First-principles data

[LDA] Bi₂SeO₆ (Ccce, no. 68) (remark: doubtful): hole mass (harmonic mean over directions) = 1.580 m_e
[LDA] Zn3MoN4 (I-42m) (remark: doubtful): hole mass (harmonic mean over directions) = 0.787 m_e
[r2SCAN] FrAuSe (Cmcm, no. 63): hole mass (harmonic mean over directions) = 0.342 m_e
[optPBE-vdW] SiSe₂O₆ (P2₁/c, no. 14) (remark: doubtful): hole mass (harmonic mean over directions) = 3.901 m_e
[PBEsol] InAlWO₆ (P3̄1c, no. 163): hole mass (harmonic mean over directions) = 1.747 m_e, shear modulus (Hill average) = 82.90 GPa, Young's modulus (Hill average) = 215.0 GPa, elastic constant C11 = 339.3 GPa, elastic constant C12 = 143.0 GPa
[WC] SnTl₂Se₂O₈ (R3̄m, no. 166): hole mass (harmonic mean over directions) = 3.003 m_e
[r2SCAN] TiSnSe4 (P2221) (remark: doubtful): hole mass (harmonic mean over directions) = 1.743 m_e
[r²SCAN+D3(BJ)] Sr3In2As4 (C2/m): hole mass (harmonic mean over directions) = 0.419 m_e
[r2SCAN] Ca₂ScTaO₆ (P4/mmm, no. 123) (remark: doubtful): hole mass (harmonic mean over directions) = 0.779 m_e
[r2SCAN] La₂TeSeHF (Imm2, no. 44) (remark: doubtful): hole mass (harmonic mean over directions) = 0.659 m_e
[BEEF-vdW] Li₂InCl₃ (Immm, no. 71): hole mass (harmonic mean over directions) = 0.862 m_e
[TASK] Pb6S5Se (P-3m1) (remark: doubtful): hole mass (harmonic mean over directions) = 0.186 m_e